Simulation summary

- methylated a-SiO$_{2}$ slab modeling SiOCH, bearing 2.8 Si-CH$_{3}$ groups and 1.4 OH groups per nm², reaction O-H* + Ru(dmbd)(CO)3 → O-Ru(CO)3(dmbd·H)* (Ru(dmbd)(CO)3 = tricarbonyl(2,3-dimethylbutadiene)ruthenium) at a full inhibitor layer of (dimethylamino)trimethylsilane (bound by SiMe3(NMe2) + H* → SiC3H9* + C2H7N; 0.7 per nm²), A = 1.45 nm², P = 10 Pa: transition-state theory on rev-vdW-DF2//r2SCAN+rVV10 (remark: not checked against measurements; an unconfirmed saddle; one patch of a glass that a learned potential made; the slab may have a lower form; with estimated vibrations) log10 of the rate constant of the reaction from the adsorbed state in s⁻¹ (250 °C) -4.5
- amorphous Si3N4 with 4.3 NH2 and 4.3 NH per nm², reaction N-H* + HfCp(NMe2)3 → N-Hf(C5H5)(NMe2)2* + HNMe2 (HfCp(NMe2)3 = (cyclopentadienyl)tris(dimethylamido)hafnium) at a full inhibitor layer of butylamine (bound by BuNH2 → C4H11N*; 1.7 per nm²), less one molecule per cell,, 1.16 nm² cell, gas at 10 Pa: transition-state theory on ωB97M-V//r2SCAN+rVV10 (remark: not checked against measurements; its edge-sharing tetrahedra may be unusually reactive; one patch of a glass that a learned potential made; the slab has a lower form; with estimated vibrations) log10 of the rate constant of the reaction from the adsorbed state in s⁻¹ (250 °C) 1.0
- amorphous HfO$_{2}$ with 6.7×10¹⁴ OH/cm², reaction MoCl5 → MoCl4* + Cl* at a full inhibitor layer of aniline (bound by aniline + OH* → C6H6N* + H2O; 4.2 per nm²), less one molecule per cell,, A = 1.19 nm², P = 10 Pa: transition-state theory on rev-vdW-DF2//r2SCAN+rVV10 (remark: not checked against measurements; from a constrained structure, not a true saddle; one patch of a glass that a learned potential made; with estimated vibrations) log10 of the rate constant of the reaction from the adsorbed state in s⁻¹ (400 °C) 8.4
- amorphous Al2O3 with 7.2 OH per nm², reaction O-[C4H12NSi]* + MoO2Br2 → O-MoOBr2(O[C4H12NSi])* at a full inhibitor layer of bis(dimethylamino)dimethylsilane (bound by SiMe2(NMe2)2 + H* → SiC4H12N* + C2H7N; 1.8 per nm²), 1.11 nm² cell, gas at 10 Pa: transition-state theory on rev-vdW-DF2//r2SCAN+rVV10 (remark: not checked against measurements; from a constrained structure, not a true saddle; one patch of a glass that a learned potential made; the slab has a lower form; with estimated vibrations) log10 of the rate constant of the reaction from the adsorbed state in s⁻¹ (400 °C) -4.4